NiAuZn3 (P2_1/m, No. 11) by r2SCAN => partial DOS of Ni 3d states at EF per eV and Ni atom 0.43, partial DOS of Au 5d states at EF per eV and Au atom 0.059, partial DOS of Zn 3d states at EF per eV and Zn atom 0.007
OF2 (Pnma, No. 62) by r2SCAN+rVV10 => effective mass of electrons 2.30 m_0
K2NaCrH6 (Fm-3m, No. 225) by r2SCAN => ⟨V_Bader⟩(K) 20.2 Å^3, ⟨V_Bader⟩(Na) 9.8 Å^3, ⟨V_Bader⟩(Cr) 11.3 Å^3, ⟨V_Bader⟩(H) 12.0 Å^3
Fr2Ba2(CO3)3 (I2_13, No. 199) by r2SCAN => formation energy relative to the convex hull 0.0 meV per atom, density 5.23 g/cm³, formation energy with SOC -2.214 eV atom⁻¹